{"compound": "Hg2Zn3SeTe4", "space_group": "R3m", "method": "Stillinger-Weber (force field)", "bulk modulus K [GPa]": 49}
{"compound": "TaNbCo10", "space_group": "C2/m", "method": "GGA-PBEsol", "bulk modulus K [GPa]": 242}